r2SCAN+rVV10 predicts that a surface Ni atom (bonded to H, 6 Al and 4 Ni; 0.2 Å below the adsorbate-free surface's top heavy atom) beside reacted B2H6 (split into B2H5 (on Al and Ni) and H (on Ni)) on clean (110)-oriented NiAl surface (surface coverage 1.08 nm⁻²) (remark: other products may be lower) has a Ni-H bond distance of 1.65 angstrom, a d_min(Ni–Al) of 2.40 angstrom, a longest Ni–Al bond length of 2.51 angstrom, a smallest bond length d(Ni–Ni) of 2.81 angstrom and a maximum Ni–Ni bond length of 2.86 angstrom.